| Compound | Space group | System | Functional | Remark | Specific surface energy [J m⁻²] |
|---|---|---|---|---|---|
| CsKPdH4 (100) surface | I-4m2 | film thickness 15.2 Å | AM05 | doubtful: it includes the strain energy of another functional's geometry | 0.1 |
| orthorhombic CaZrO3 (001) surface | Pnma | film thickness 5.6 Å | rigid-ion Morse (force field) | - | 1.9 |
| BeZnGe2As4 (100) surface | I-42m | film thickness 11.1 Å | HISS | doubtful: it includes the strain energy of another functional's geometry | 1.2 |
| Ni6GeTe2 (100) surface | I4mm | film thickness 7.4 Å | HSE06 | doubtful: it includes the strain energy of another functional's geometry | 1.1 |
| In5PAs4 | I4/mmm | (100) surface, 6.0 Å film | r2SCAN | - | 0.7 |
| BaCu2P2 (100) surface | P4/nmm | film thickness 4.2 Å | vdW-DF-cx | doubtful: it includes the strain energy of another functional's geometry | 1.0 |
| CdZnSSe (100) surface | Pmn21 | film thickness 4.0 Å | r2SCAN | - | 0.3 |
| Ta4MnSi | P4/mcc | (101) surface, 3.9 Å film | SevenNet-l3i5 (machine-learned potential) | - | 2.1 |